First-principles data

When CoPtNi2Si4 in I4mm (+1.2% biaxial strain in the (001) plane) is calculated with DFT (PBEsol), the volume is 12.0 Å³ per atom.